Computed values

Calculations on an H atom (of a hydroxyl; nearest O at 0.972 and 2.18 Å; its O has Zn at 2.07 Å (which has 4 O), In at 2.18 Å (6 O), In at 2.38 Å (5 O)) at interstitial H (charge -1; as a hydroxyl; nearest metals Zn at 2.5 Å, In at 2.5 Å, Zn at 2.5 Å, Zn at 2.6 Å and In at 2.7 Å) in amorphous In-Ga-Zn-O (In:Ga:Zn = 2:1:3) with HSE06 on r2SCAN geometries (remark: such values missed their lab check, which had only other elements; a learned potential made the glass; it may ionize in a larger cell; metals trap two of the electrons, and in HSE06 such forms are almost never as stable as charge +1) yield a C_Q (e²qQ/h) of ²H of 0.279 MHz and an asymmetry parameter of the nuclear quadrupole interaction of 0.02.
With r2SCAN+rVV10, we obtain for the etch step Cl2(g) → Cl (on its neighbour Ge) + Cl (on the site's own Ge), with the surface's Ge-Ge (the named bond) parted (the first reaction of Cl2 near the Ge-Ge back bond of (*Ge)2GeF2; once the site has reacted with 1 F2) on Ge(111) whose top-layer Ge atoms each carry one F (1.25 nm² slab cell) (remark: not checked against measurements; an adsorbed atom starts beneath the surface) an E_ads before reaction (negative = bound) of -0.26 eV and a reaction energy from the separated reactants to the product of -1.70 eV.
With harmonic transition-state theory on optB88-vdW//rev-vdW-DF2, we obtain for Cp abstraction from adsorbed AlH2Cp, giving adsorbed AlH2 and adsorbed Cp, on Al/Rh-terminated RhAl(110) (remark: the same calculation in rev-vdW-DF2 missed its lab check on barriers; an adsorbate's ring lies on the surface, and has nearly left its metal) a log10 of the forward rate coefficient in s⁻¹ at 200 °C of 10.6, a log10 of the forward rate coefficient in s⁻¹ at 300 °C of 11.1 and a log10 of the forward rate coefficient in s⁻¹ at 400 °C of 11.5.
With r2SCAN meta-GGA, we obtain for monoclinic P21/c ZrO2 co-doped with Ba (3.12%) and Mo (3.12%) on the cation sublattice (relaxed lattice parameters and positions (zero stress), one Zr30BaMoO64 SQS, no configurational averaging) (remark: not checked against measurements) an energy relative to the polar o-phase (Pca2_1) of -33.8 meV per formula unit.
With r2SCAN+rVV10, we obtain for the band of the symmetric Mo-O stretch of O bonded to two Hf and Mo (one mode per cell) at the reacting site after the step O-H* + O-MoO2Cl* → (O)2MoO2* + HCl (earlier: MoO2Cl2 binds at O-H and loses Cl as HCl) on hydroxylated monoclinic HfO2(001), with 7.6 bridging OH per nm² (1.1 nm² cell) (remark: not checked against measurements; the product may have lower forms) an IR intensity per cell with the field normal to the surface of 44 km/mol.
With r2SCAN on PBEsol geometries, we obtain for random substitution of ruthenium by copper in Ru (space group P63/mmc) (defect-to-lattice-site ratio 6.2:100) a g(EF), electronic density of states per atom at the Fermi level of 0.80 states/(eV atom).
With HSE06 hybrid DFT, we obtain for the S(Si)-V(Si) complex in 3C-SiC (lowest-energy structure on the migration pathway) (remark: not checked against measurements) a lowest principal value of the force dipole tensor at defect charge q = 0 (positive when it dilates the crystal) of -8.1 eV, a P2 (q = 0), elastic dipole tensor eigenvalue with P1 ≤ P2 ≤ P3 (positive for expansion) of -3.8 eV and an elastic dipole tensor, max. principal value (q = 0, > 0 for expansion) of 1.9 eV.
Calculations on the gas-phase ligand exchange MoO(CH3)Cl3 + Al(CH3)3 → MoO(CH3)2Cl2 + Al(CH3)2Cl with ωB97X-D3(BJ) yield a Mo–C internuclear separation for the new bond in the first-listed product of 2.16 Å, a Mo–C Mayer bond order in the first product (new bond) of 1.05, a Hirshfeld charge q(Mo) in the first product of 0.80 e, a length of the newly formed Al–Cl bond in the second product of 2.11 Å, a Mayer bond order (MBO) of the newly formed Al–Cl bond in the second product of 1.14 and a Hirshfeld charge of the aluminum atom in the second product of 0.58 e.
With harmonic transition-state theory on optB88-vdW//rev-vdW-DF2, we obtain for the reaction Ir(cod)(Cp)* → Ir(cyclo[CCH2CH2CHCHCH2CH2CH])(Cp)* + H* on Ir(211) precovered with 7.7 CO per nm² (1.82 nm² cell, cod: 1,5-cyclooctadiene) (remark: the same calculation in rev-vdW-DF2 missed its lab check on clean surfaces' barriers; any barrier to entering the layer is left out; may be too fast, as any rise to the separated fragments isn't counted) a log10 of the unblocked reaction probability per gas-surface encounter at 300 °C (no blocking by the layer) of 0.0.
With r2SCAN+rVV10, we obtain for Sc-doped polar orthorhombic HfO2 (Pca2₁) with Sc on 6.25% of cation sites and charge-compensating vacancies on 1.56% of O sites (ε = -2% (biaxial), (111) film, Hf30Sc2O63 SQS supercell, uniform P reversal along the tetragonal-mediated path) (remark: not checked against measurements; the tetragonal structure is no minimum here, so the path may pass by others) a switching barrier Eb of 55.5 meV per formula unit, an energy difference between the reversed and initial states at fixed dopant positions of 3.0 meV per formula unit, a spontaneous polarization Ps (half the switched charge along c) of 53.6 μC cm⁻² and a spontaneous polarisation normal to the film surface, Ps,⊥ of 31.9 μC cm⁻².
With r2SCAN meta-GGA, we obtain for V_As near the HfO2/GaAs(001) interface (Ga-terminated GaAs) (4.7 Å into the GaAs from interface 1, the upper cation-terminated (001) face of GaAs against HfO2, at a site bonded to 4 Ga, Fermi level at the VBM of GaAs, against grey As) (remark: one site in one model; the defect moves or rebonds away from this site; not converged with the cell's size; not checked against measurements) an E_form(q = -2) of 5.00 eV.
With ωB97M-V/C-PCM//B3LYP-D4, we obtain for the aqueous oxidation of the Ge-Si bond of Ge(OH)3-SiH3 (a cluster model of SiGe) by H2SO5 (3 further explicit waters, etchant at 1 mol/L, its parts already together, multistep oxidation) (remark: this method missed its lab check) a G(reactant complex) − G(separated reactants) at 25 °C of 3.7 kJ/mol, a Gibbs energy of the first transition state relative to the separated reactants (Si-O forms, Ge-Si breaks and 2 H transfers, 25 °C) of 74.4 kJ/mol, a Gibbs energy of the reaction intermediate referenced to the infinitely separated reactants (after bond scission, with no group in its place, 25 °C) of -48.4 kJ/mol, a Gibbs energy of the second transition state relative to the separated reactants (Ge-O forms, O-O breaks and 2 H transfers, 25 °C) of 24.9 kJ/mol and a ΔG of the product complex vs. separated reactants (25 °C) of -437.1 kJ/mol.
Calculations on an N atom (bonded to 2 H and C, and to Zr of the surface; donating an H bond to O) of intact adsorbed (3-aminopropyl)triethoxysilane on hydroxylated monoclinic ZrO2(-111) surface (4.5 bridging OH/nm²) (0.75 nm⁻² coverage) with HSE06 ΔSCF on r2SCAN+rVV10 geometries (remark: its lab check passed, but had no case like this; a bond of the surface opens) yield a binding energy Eb of the nitrogen 1s level with respect to the vacuum level of the surface without adsorbates (calibrated to one measured line) of 404.11 eV.
With DFT-LDA, we obtain for Tm-doped polar orthorhombic Hf0.5Zr0.5O2 (Pca2₁) with Tm on 6.25% of cation sites and charge-compensating vacancies on 1.56% of O sites (σ = 0, Hf15Zr15Tm2O63 SQS (one configuration), lowest path found for P reversal of 32 f.u., no constraint on the path) (remark: not checked against measurements) a switching barrier Eb of 33.9 meV per formula unit.
With binary-encounter-Bethe (BEB) theory on Hartree-Fock orbitals with an ωB97M-V threshold, we obtain for gaseous SiH3SiH (name: silylsilylene) (remark: this method missed its lab check) a maximum total EI cross section of 9.05 Å².
Calculations on Sb interstitial migration in α-BeO (path: the lowest for long-range travel within one plane, charge -1) with DFT (PBEsol) (remark: a rival form or path lies close; not checked against measurements) yield a lowest principal component of the activation elastic dipole tensor, transition state minus the orientation average of the ground state (positive if the crystal expands) of -12.2 eV, a middle eigenvalue of ΔP = P_saddle − ⟨P_ground state⟩, with ⟨ ⟩ the average over orientations (positive for lattice expansion) of -5.1 eV and a largest eigenvalue of ΔPij = Pij(saddle) − ⟨Pij(ground state)⟩ averaged over orientations (positive for lattice expansion) of 21.1 eV.
With LC-ωPBE-D3(BJ)/SMD//B3LYP-D4, we obtain for aqueous OH⁻ etching of the Si–Si bond in Si(OH)3-SiH2PH2, a cluster model of P-doped Si (microsolvated by 3 extra waters, 1 mol/L etchant, associative route) (remark: this method missed its lab check; in ωB97M-V/SMD it lies below a neighboring minimum, so is no barrier from that side) a ΔG(separated reactants → TS2) for Si–Si bond cleavage at 25 °C of 32.2 kJ/mol.
Calculations on a Zn atom (neighbours O at 1.88, 1.89, 2.06 and 2.49 Å; nearest metal Ga at 2.92 Å; 2.95 Å from the defect) at interstitial H (charge +1; as a hydroxyl; nearest metals Ga at 2.3 Å, Ga at 2.6 Å, In at 2.7 Å, Zn at 3.0 Å and Ga at 3.2 Å) in amorphous In-Ga-Zn-O (In:Ga:Zn = 1:4:1) with HSE06 ΔSCF on r2SCAN geometries (remark: not checked against measurements; a learned potential made the glass; without the cell's charged background, about 0.2 eV higher per unit of positive charge) yield a Zn 2p BE shift vs. mean Zn BE of the defect-free film of 0.99 eV.
With r2SCAN+rVV10//rev-vdW-DF2, we obtain for the reaction Cu(Me-amd)* → Cu(CH3NC(CH3)NCH2)* + H* on Al-terminated θ-CuAl2(001) precovered with 2.2 Me-amd per nm² (1.83 nm² cell, Me-amd: N,N'-dimethylacetamidinate) (remark: the same calculation in rev-vdW-DF2 missed its lab check on clean surfaces' barriers; the surface itself rearranges; it may split as it lands; the layer has a lower arrangement that the search missed; the layer rearranges into a higher form than its reference, and a lower one may exist) a reaction barrier measured from the adsorbed reactant of 2.10 eV.
Calculations on vacancy-mediated Cr diffusion in Ti3SiC2 (space group P63/mmc) (on the Si sublattice, in a pair with one Si vacancy) with RPBE on r2SCAN geometries (remark: the same calculation in r2SCAN missed its lab check; diffusion in real samples may be far faster) yield a diffusion activation energy at the equilibrium vacancy concentration, bulk Si reference of 2.72 eV.
With r2SCAN meta-GGA, we obtain for an O atom (bonded to 3 In and 1 Ga; 3.48 Å from the defect) at an O vacancy with one H 2.7 Å away (charge -1; as H on metal; the missing O was bonded to 1 In and 2 Ga; the metals nearest to the vacant site are Ga at 0.8 Å, In at 2.3 Å, Ga at 2.8 Å, Ga at 3.2 Å and Ga at 3.5 Å) in amorphous oxide of In and Ga in the atomic ratio 1:2 (remark: not checked against measurements; a learned potential made the glass; metals trap two of the electrons, and in HSE06 such forms are almost never as stable as charge +1; without the cell's charged background, about 0.2 eV higher per unit of positive charge; with the core hole its sign may differ) an initial-state contribution to the O 1s binding energy shift from the average over O atoms in the defect-free film of -0.32 eV and an initial-state O 1s core-level shift (CLS) from the same atom's binding energy in the pristine structure of -0.10 eV.
Calculations on the reaction H2O* → OH* + H* on Mo(321) precovered with 9.0 CO per nm² (1.11 nm² cell) with RPBE//rev-vdW-DF2 (remark: the layer rearranges into a higher form than its reference, and a lower one may exist; the layer has a lower arrangement that the search missed; the search may have missed a lower arrangement of the layer) yield a reaction barrier measured from the adsorbed reactant of 1.11 eV.
Calculations on the reaction SiF2I* → SiF2* + I* on Si-terminated HfSi(210) (axes b < c < a) with rev-vdW-DF2 yield a TS Si···I distance (bond cleavage) of 3.38 Å, a ν‡ (magnitude of the imaginary frequency, fixed slab) of 47 cm^-1, a transition-state net Bader charge of the adsorbate of -0.88 e and an E_ZPE(TS) − E_ZPE(IS) of -0.01 eV.
Calculations on I bound to the Al vacancy in TiAl3 (space group I4/mmm) (lowest-energy Al site) with r2SCAN+rVV10 on rescaled r2SCAN geometries (remark: not checked against measurements; the lowest interstitial has a host atom off its site, which may take a high barrier to reach; a lower, broken-up form of the interstitial isn't counted; includes the vacancy's move to another kind of site) yield a log10 of the vacancy concentration per host atom required to trap 50% of the I at 100 °C of -75.2, a log10 of the vacancy concentration per host atom required to trap 50% of the I at 400 °C of -41.8 and a log10 of the vacancy concentration per host atom required to trap 50% of the I at 800 °C of -26.3.
With LAK ΔSCF on r2SCAN geometries, we obtain for an O atom (bonded to 1 Si at 1.62 Å and 1 Ru at 1.98 Å with an angle of 117°; 3.2 Å from the defect's centre; 1.9 Å into the amorphous SiO2 from the electrode's outer plane) at Si on Ru's site (in the electrode's outer plane) in a stack of a-SiO2 between two Ru(0001) contacts (1.1 extra O/nm²) (remark: atoms' shifts narrowly missed their lab check; one small model of the interface) an EB(O 1s, with defect) − EB(O 1s, same atom without defect) of -0.95 eV.
With RPBE//rev-vdW-DF2, we obtain for Zr(CH3O)(MeCp) adsorbed on Si-terminated ZrSi2(021) (axes c < a < b) (remark: the same calculation in rev-vdW-DF2 missed its lab check) a formation energy w.r.t. Zr(s) + CH4(g) + H2O(g) + H2(g) of 5.33 eV.
With r2SCAN meta-GGA, we obtain for an O atom (bonded to 2 Ga and 2 Zn; 3.98 Å from the defect) at an O vacancy with two H 3.4 and 5.8 Å away (charge +2; as one H on metal and a hydroxyl; the missing O was bonded to 2 Ga and 1 Zn; the metals nearest to the vacant site are Ga at 1.7 Å, Ga at 2.0 Å, Zn at 2.2 Å, Ga at 3.3 Å and Zn at 3.4 Å) in amorphous Ga-Zn oxide (Ga:Zn = 2:1) (remark: not checked against measurements; a learned potential made the glass; includes a lasting rearrangement of the glass; without the cell's charged background, about 0.2 eV higher per unit of positive charge; with the core hole its sign may differ) an initial-state contribution to the O 1s binding energy shift from the average over O atoms in the defect-free film of -0.10 eV and an initial-state O 1s core-level shift (CLS) from the same atom's binding energy in the pristine structure of -0.04 eV.
Calculations on the Mg(B)-O(N) complex in h-BN (space group P63/mmc) (at the measured lattice, charge -1, spin 1/2, about Cs symmetry, nucleus: N with 3 B at 1.43 to 1.45 Å, 4.11 Å from the atom with the most spin, mean of 2 alike) with HSE06 hybrid DFT yield a smallest-magnitude principal value of the ¹⁴N hyperfine tensor of 0.52 MHz, a nitrogen-14 hyperfine interaction tensor eigenvalue with the middle absolute value of 0.52 MHz, a principal ¹⁴N hyperfine coupling constant of largest magnitude of 0.92 MHz and a core polarisation term of the ¹⁴N isotropic HFCC of -0.01 MHz.
Calculations on Cr(La) in hexagonal La2O3 (space group P-3m1) (charge -2, spin 5/2, about C1 symmetry, nucleus: La with 8 O at 2.35 to 2.92 Å, 5.52 Å from the atom with the most spin) with r2SCAN on HSE06 geometries (remark: hardly checked against measurements for such a metal; this charge is never the stable one; the ground state is unsure; the isotropic part lacks core polarization) yield an isotropic hyperfine constant a_iso of ¹³⁹La of 2.54 MHz and a b(¹³⁹La) (A∥ = a_iso + 2b) of 0.28 MHz.
Calculations on the reaction O-H* + InMe3 → O-InMe2* + CH4 (first ligand exchange) on α-quartz SiO2(0001) hydroxylated with 9.7 geminal silanols per square nanometre (in-plane supercell area 1.44 nm²) with r2SCAN+rVV10 (remark: this method missed its lab check on barriers) yield an Ea from the adsorbed state of 0.53 eV, a relative energy of the transition state (zero = separated reactants) of -0.26 eV, an Eb,rev referenced to the adsorbed products of 1.99 eV and an energetic span of the reaction path, desorption included (largest rise from any state to a later one) of 0.53 eV.
Calculations on gaseous Sn(allyl)Cl3 (name: (allyl)trichlorotin) with G0W0@ωB97X-D3(BJ)//ωB97X-D3(BJ) (remark: not checked against measurements) yield an IE of occupied level 8, numbered from the top with degenerate levels merged of 15.6 eV, an IE of occupied level 9, numbered from the top with degenerate levels merged of 16.8 eV, an IE of occupied level 10, numbered from the top with degenerate levels merged of 17.0 eV, an IE of occupied level 11, numbered from the top with degenerate levels merged of 19.4 eV, an IE of occupied level 12, numbered from the top with degenerate levels merged of 22.8 eV and an IE of occupied level 13, numbered from the top with degenerate levels merged of 24.8 eV.
Calculations on BAs (F-43m) with Be replacing 1.56% of the B atoms (5.7×10²⁰ cm⁻³) (neutral dopants in a periodic supercell, undoped r2SCAN lattice parameters) with r2SCAN meta-GGA (remark: not checked against measurements) yield a SOC correction to EV − EF in a rigid-band model of the pristine host at equal hole density of 0.062 eV.